Simulation summary

compound; case; method; remark; reactive adsorption energy E_ads vs. gas-phase adsorbate (more negative = stronger binding) [eV]
atomic N adsorbed on GaN(10-10), with one F on each top Ga and one H on each top N; coverage 1.01 per nm², reacted: NH (with H from the surface, on Ga and N); r2SCAN+rVV10; "not checked against measurements; other products may be lower"; -1.91
SiH2I2/hydroxylated bixbyite In2O3(111), bridging OH density 3.4 nm⁻²; coverage 0.56 per nm², reacted: split into SiH2 (on O) and 2 × I (on In), 2 I-Si bonds opened; rev-vdW-DF2//r2SCAN+rVV10; "not checked against measurements; other products may be lower"; -3.17
WF6 adsorbed on β-Si3N4(0001) with 6.0 Cl and 6.0 NH per nm²; coverage 0.67 per nm², reacted: split into WF5Cl (with Cl from the surface, unbound) and F (on Si), 1 W-F bond opened; ωB97M-V//r2SCAN+rVV10; "not checked against measurements; other products may be lower"; -0.59
PH3 adsorbed on bare 4H-SiC(11-20); coverage 0.93 per nm², reacted: split into PH2 (on C) and H (on Si), 1 P-H bond opened; RPBE-D3//r2SCAN+rVV10; "the same calculation in r2SCAN+rVV10 missed its lab check; other products may be lower"; -2.42